Calculated properties

- FeO (iron(II) oxide) (C2/m): r2SCAN+U incompressibility 159 GPa [experiment: FeO (wüstite, Fm-3m): bulk modulus 150 GPa (298 K, DAC XRD compression)]
- Ca2TaNbN4 (P2/m): r2SCAN L* 58, CIELAB a* -13, CIE 1976 b* coordinate -7, C*ab 14
- SrHF (strontium hydride fluoride) (P4/nmm): r2SCAN average Sr Bader charge 1.63 e, average H Bader charge -0.76 e, average F Bader charge -0.87 e
- Sr3Pd4In2 (C2/m): r2SCAN rigidity modulus 21.7 GPa, E-modulus 57.9 GPa, Poisson's ratio σ 0.33, mass density 6.74 g/cm3, bulk modulus of elasticity 56.4 GPa, AU 0.37